Simulation summary

We ran HSE06 on Mg on Si's site in 4H-SiC (P63mc) (4H polytype, charge +1, spin 3/2, on the quasi-cubic site of Si, about C3v symmetry, nucleus: C with 4 Si at 1.88 to 1.90 Å, 2.91 Å from the atom with the most spin, mean of 6 alike) and found that its isotropic ¹³C hyperfine coupling a is 3.49 MHz, its axial ¹³C hyperfine coupling b (A∥ = a + 2b) is 2.33 MHz, its net spin on the atom (in its Voronoi cell) is 0.064 electrons, its net s spin on the atom (in its PAW sphere) is 0.003 electrons and its net p spin on the atom (in its PAW sphere) is 0.039 electrons.

When the point defect Cl<sub>C</sub> in diamond (carbon) (charge 0, spin 3/2, about C2v symmetry, nucleus: C with 3 C at 1.48 to 1.49 Å and 1 Cl at 2.05 Å, with the most spin, mean of 2 alike) is calculated with r2SCAN on HSE06 geometries (remark: the ground state is unsure; in a test radical the isotropic part was over 25% off the all-electron value), the isotropic ¹³C hyperfine coupling a is 66.3 MHz and the axial ¹³C hyperfine coupling b (A∥ = a + 2b) is 24.8 MHz.